GGA-PBE gives NiPdSi (P-62m) (+4.5% uniaxial strain along [0001]) a density of states N(E) averaged over approximately EF ± 0.2 eV of 0.270 states/eV per atom.

GGA-PBE predicts that Li2La (P6/mmm) has a density of states N(E) averaged over approximately EF ± 0.2 eV of 1.044 states/eV per atom, an average vF of 3.543 10⁵ m/s, a VRH shear modulus G of 11.50 GPa, a Young's modulus E in the Hill approximation of 29.09 GPa, an elastic stiffness c11 of 34.47 GPa and an elastic stiffness c12 of 15.02 GPa.

GGA-PBE gives PdSi2 (I4/mcm) a density of states N(E) averaged over approximately EF ± 0.2 eV of 0.360 states/eV per atom.

PW91 predicts that hcp Al (P6_3/mmc) has a density of states N(E) averaged over approximately EF ± 0.2 eV of 0.421 states/eV per atom and an average vF of 14.66 10⁵ m/s.